Within revPBE+D3, a 2D sheet of tin(IV) sulfide is found to have an electron affinity of 5.1 eV. A 2D sheet of tungsten disulphide (2L, θ = 180°, S atop S) was studied in optB88-vdW, where its electron affinity equals 4.1 eV. A 2D sheet of molybdenum diselenide (2L, θ = 180°, Se atop Se) was studied in r²SCAN, where its electron affinity equals 3.9 eV. Within PBE+D3(BJ), a 2D sheet of indium monosulfide (180°-twisted bilayer, S-on-In stacking) is found to have an electron affinity of 4.7 eV. A 2D sheet of ordered In$_{0.5}$Ga$_{0.5}$S (two stacked monolayers, same orientation, sulfur over hollow sites) was studied in PBE+D3 (remark: doubtful), where its electron affinity equals 4.3 eV. A 2D sheet of SnBiSbS$_{4}$ (bilayer, 0° twist, S atop S) was studied in rev-vdW-DF2 (remark: doubtful), where its electron affinity equals 5.3 eV. Within PBE+D3(BJ), a 2D sheet of WSSe (bilayer, 180° twist, S above a hollow site) (remark: doubtful) is found to have an electron affinity of 3.3 eV. A 2D sheet of SnBiSbTe$_{4}$ was studied in rev-vdW-DF2, where its electron affinity equals 4.5 eV. A 2D sheet of bismuth(III) telluride was studied in RPBE+D3, where its electron affinity equals 3.6 eV. A 2D sheet of ScSbSe$_{2}$Te (180°-twisted bilayer, Te-on-Se stacking) was studied in HSE06 (remark: doubtful), where its electron affinity equals 3.7 eV. A 2D sheet of molybdenum(IV) sulfide (two stacked monolayers, same orientation, sulfur over hollow sites) was studied in MS2 (remark: doubtful), where its electron affinity equals 4.3 eV. A 2D sheet of cadmium(II) chloride was studied in PBE+D3(BJ), where its electron affinity equals 4.0 eV. A 2D sheet of indium monotelluride (2L, θ = 180°, Te atop Te) was studied in PBE+D3(BJ), where its electron affinity equals 4.0 eV. Within PBE+D3(BJ), a sheet of Bi2SeTe2 (two layers, turned 180°, Te over Bi) (remark: doubtful) is found to have an electron affinity of 4.5 eV. Within r2SCAN+rVV10, a 2D form of GeBiSbTe₄ (remark: doubtful) is found to have an electron affinity of 4.8 eV. Within PBE, a 2D sheet of PtSeTe (180°-twisted bilayer, Te-on-Se stacking) (remark: doubtful) is found to have an electron affinity of 5.1 eV. A sheet of PtSe2 was studied in r²SCAN, where its electron affinity equals 4.4 eV. Within PBE+D3(BJ), a 2D sheet of MoSTe (two stacked monolayers, same orientation, tellurium over hollow sites) (remark: doubtful) is found to have an electron affinity of 5.8 eV. Within HSE06@PBE, a 2D sheet of molybdenum ditelluride (bilayer, 0° twist, Te atop Te) is found to have an electron affinity of 3.4 eV. A 2D sheet of lead(II) selenide was studied in rev-vdW-DF2 (remark: doubtful), where its electron affinity equals 4.6 eV. A 2D sheet of GeSSe was studied in r2SCAN+D3(BJ) (remark: doubtful), where its electron affinity equals 5.6 eV. A 2D sheet of cadmium(II) fluoride (2L, θ = 180°, F atop F) was studied in SCAN, where its electron affinity equals 5.1 eV. A 2D sheet of platinum(IV) sulfide (180°-twisted bilayer with S directly above non-interfacial S) was studied in MS2 (remark: doubtful), where its electron affinity equals 4.6 eV. A 2D sheet of gallium(II) sulfide (bilayer, 180° twist, S above a hollow site) was studied in optB88-vdW, where its electron affinity equals 4.1 eV.